DFT results

yttrium pyrogermanate [C2/m, No. 12] / r2SCAN / electron band mass: 0.47 mₑ